Within ωB97M-V/SMD//B3LYP-D4, the intermediate that forms as the OH⁻ ion splits the Si–N bond of an aqueous Si(CH3)3-NHSiH3 cluster used to model SiCN (3 further explicit waters, etchant at 1 mol/L, associative path; at this point: adduct) is found to have a Si-N Wiberg bond order (bond to the leaving group) of 0.54, an intrinsic atomic orbital charge on the central Si of 1.46 e, an intrinsic atomic orbital charge on the leaving N of -1.15 e and a Si-O Wiberg bond order (new bond) of 0.35.
the second transition state in the aqueous cleavage of the Si-N bond of Si(NH2)2F-NHSiH3 (a cluster model of silicon nitride) by HF (3 further explicit waters, etchant at 1 mol/L, associative path; at this point: Si-O forms) was studied in ωB97M-V/SMD//B3LYP-D4, where its Si-N Wiberg bond order (bond to the leaving group) equals 0.68, its intrinsic atomic orbital charge on the central Si equals 1.85 e, its intrinsic atomic orbital charge on the leaving N equals -1.21 e and its Si-O Wiberg bond order (forming bond) equals 0.20.
Within ωB97M-V/SMD//B3LYP-D4, the third transition structure along the aqueous pathway for H2SO4-facilitated Si–N scission by water in silicon nitride modeled as a Si(NH2)3-NH2 cluster (3 further explicit waters, etchant at 1 mol/L, its parts already together, associative path; at this point: 2 H transfers) is found to have a Si-N Wiberg bond order (bond to the leaving group) of 0.45, an intrinsic atomic orbital charge on the central Si of 1.75 e and an intrinsic atomic orbital charge on the leaving N of -0.77 e.
Within ωB97M-V/SMD//B3LYP-D4, the first transition state in the aqueous cleavage of the Si-N bond of SiF3-NHSiH3 (a cluster model of silicon nitride) by acid hydrolysis with H3O⁺ (3 further explicit waters, etchant at 1 mol/L, associative path; at this point: Si-O forms) is found to have a Si-N Wiberg bond order (bond to the leaving group) of 0.84, an intrinsic atomic orbital charge on the central Si of 2.02 e, an intrinsic atomic orbital charge on the leaving N of -1.20 e and a Si-O Wiberg bond order (forming bond) of 0.21.
Within ωB97M-V/SMD//B3LYP-D4, the first transition state in the aqueous cleavage of the Si-N bond of Si(OH)3-N(SiH3)2 (a cluster model of silicon nitride) by two HF (3 further explicit waters, etchant at 1 mol/L, its parts already together, associative path; at this point: Si-F forms) is found to have a Si-N Wiberg bond order (bond to the leaving group) of 0.73, an intrinsic atomic orbital charge on the central Si of 1.87 e, an intrinsic atomic orbital charge on the leaving N of -1.34 e and a Si-F Wiberg bond order (forming bond) of 0.18.
Within ωB97M-V/SMD//B3LYP-D4, the third intermediate in the aqueous cleavage of the Si-N bond of Si(NH2)2(OH)-NHSiH3 (a cluster model of silicon nitride) by water (3 further explicit waters, in pure water, associative path; at this point: adduct) is found to have a Si-N Wiberg bond order (bond to the leaving group) of 0.44, an intrinsic atomic orbital charge on the central Si of 1.78 e and an intrinsic atomic orbital charge on the leaving N of -0.95 e.
the second transition state in the aqueous cleavage of the Si-N bond of Si(NH2)3-N(SiH3)2 (a cluster model of silicon nitride) by OH⁻ with N(CH3)4⁺ (3 further explicit waters, etchant at 1 mol/L, its parts already together, associative path; at this point: Si-N breaks and H transfer) was studied in ωB97M-V/SMD//B3LYP-D4, where its Si-N Wiberg bond order (bond to the leaving group) equals 0.21, its intrinsic atomic orbital charge on the central Si equals 1.73 e and its intrinsic atomic orbital charge on the leaving N equals -1.37 e.
the third intermediate in the aqueous cleavage of the Si-N bond of SiF3-NH2 (a cluster model of silicon nitride) by F⁻ (3 further explicit waters, etchant at 1 mol/L, associative path; at this point: adduct) was studied in ωB97M-V/SMD//B3LYP-D4, where its Si-N Wiberg bond order (bond to the leaving group) equals 0.41, its intrinsic atomic orbital charge on the central Si equals 1.97 e, its intrinsic atomic orbital charge on the leaving N equals -0.77 e and its Si-O Wiberg bond order (new bond) equals 0.57.
Within ωB97M-V/SMD//B3LYP-D4, the third intermediate in the aqueous cleavage of the Si-N bond of Si(NH2)3-NHSiH3 (a cluster model of silicon nitride) by H3PO4 with H3O⁺ (3 further explicit waters, etchant at 1 mol/L, its parts already together, associative path; at this point: adduct) is found to have a Si-N Wiberg bond order (bond to the leaving group) of 0.70, an intrinsic atomic orbital charge on the central Si of 1.72 e and an intrinsic atomic orbital charge on the leaving N of -1.19 e.
Within ωB97M-V/SMD//B3LYP-D4, the third transition state in the aqueous cleavage of the Si-N bond of Si(OH)3-NH2 (a cluster model of silicon nitride) by acid hydrolysis with H3O⁺ (6 further explicit waters, etchant at 1 mol/L, associative path; at this point: Si-N breaks) is found to have a Si-N Wiberg bond order (bond to the leaving group) of 0.16, an intrinsic atomic orbital charge on the central Si of 1.91 e and an intrinsic atomic orbital charge on the leaving N of -0.82 e.
intermediate 2 of the Si(NHSiH3)2(OH)-NHSiH3 + H3PO4 reaction (Si–N cleavage, aqueous, silicon nitride cluster model) (3 further explicit waters, etchant at 1 mol/L, associative path; at this point: adduct) was studied in ωB97M-V/SMD//B3LYP-D4, where its Si-N Wiberg bond order (bond to the leaving group) equals 0.45, its intrinsic atomic orbital charge on the central Si equals 1.78 e and its intrinsic atomic orbital charge on the leaving N equals -0.94 e.
Within ωB97M-V/SMD//B3LYP-D4, the first-formed intermediate en route to Si-N bond rupture when H2SO4 attacks SiF3-NHSiH3 (a cluster representing silicon nitride) in water (3 further explicit waters, etchant at 1 mol/L, its parts already together, associative path; at this point: adduct) is found to have a Si-N Wiberg bond order (bond to the leaving group) of 0.81, an intrinsic atomic orbital charge on the central Si of 1.97 e, an intrinsic atomic orbital charge on the leaving N of -1.20 e and a Si-O Wiberg bond order (new bond) of 0.39.
Within ωB97M-V/SMD//B3LYP-D4, the second transition state in the aqueous cleavage of the Si-N bond of Si(NH2)F2-NHSiH3 (a cluster model of silicon nitride) by water (3 further explicit waters, in pure water, associative path; at this point: H transfer) is found to have a Si-N Wiberg bond order (bond to the leaving group) of 0.76, an intrinsic atomic orbital charge on the central Si of 1.87 e and an intrinsic atomic orbital charge on the leaving N of -1.19 e.
Within ωB97M-V/SMD//B3LYP-D4, the Si(OH)3-N(CH3)2 cluster model of SiCN at the first transition state of silicon–nitrogen bond scission by OH⁻ in water (3 further explicit waters, etchant at 1 mol/L, associative path; at this point: Si-O forms and 2 H transfers) is found to have a Si-N Wiberg bond order (bond to the leaving group) of 0.41, an intrinsic atomic orbital charge on the central Si of 1.80 e, an intrinsic atomic orbital charge on the leaving N of -0.47 e and a Si-O Wiberg bond order (forming bond) of 0.31.
Within ωB97M-V/SMD//B3LYP-D4, the second intermediate in the aqueous cleavage of the Si-N bond of Si(OH)3-NH2 (a cluster model of silicon nitride) by acid hydrolysis with H3O⁺ (4 further explicit waters, etchant at 1 mol/L, associative path; at this point: adduct) is found to have a Si-N Wiberg bond order (bond to the leaving group) of 0.42, an intrinsic atomic orbital charge on the central Si of 1.86 e and an intrinsic atomic orbital charge on the leaving N of -0.76 e.
the second intermediate in the aqueous cleavage of the Si-N bond of Si(NH2)3-N(CH3)SiH3 (a cluster model of SiCN) by water (helped by H3PO4) (3 further explicit waters, etchant at 1 mol/L, associative path; at this point: adduct) was studied in ωB97M-V/SMD//B3LYP-D4, where its Si-N Wiberg bond order (bond to the leaving group) equals 0.73, its intrinsic atomic orbital charge on the central Si equals 1.74 e, its intrinsic atomic orbital charge on the leaving N equals -1.02 e and its Si-O Wiberg bond order (new bond) equals 0.66.